## SbCl3F2 (I-4, no. 82)
r²SCAN+rVV10 results
n-type DOS effective mass: 0.75 mₑ
effective DOS Nc (T = 300 K): 1.6e+19 cm⁻³
gap to the next-higher conduction band: 0.93 eV
hole effective mass: 48 mₑ
mh* (DOS): 12 mₑ
valence band effective density of states Nv at 300 K: 1e+21 cm⁻³

## C5H9GdN2O8 (C222_1, no. 20)
r²SCAN+rVV10 results
n-type DOS effective mass: 16 mₑ
effective DOS Nc (T = 300 K): 1.6e+21 cm⁻³
ΔE to next CB (same spin): 0.00 eV
hole effective mass: 9.5 mₑ
mh* (DOS): 9.6 mₑ
valence band effective density of states Nv at 300 K: 7.5e+20 cm⁻³

## sodium thallium tin bromide NaTlSnBr6 (P-31c, no. 163)
r²SCAN+rVV10 results
n-type DOS effective mass: 3.5 mₑ
effective DOS Nc (T = 300 K): 1.6e+20 cm⁻³
gap to the next-higher conduction band: 0.00 eV
hole effective mass: 1.2 mₑ
mh* (DOS): 2.3 mₑ
valence band effective density of states Nv at 300 K: 9e+19 cm⁻³

## CsPaPo3 (Pm-3m, no. 221)
r²SCAN+rVV10 results
n-type DOS effective mass: 31 mₑ
effective DOS Nc (T = 300 K): 4.3e+21 cm⁻³
gap to the next-higher conduction band: 0.00 eV
hole effective mass: 0.27 mₑ
mh* (DOS): 1.4 mₑ
valence band effective density of states Nv at 300 K: 4e+19 cm⁻³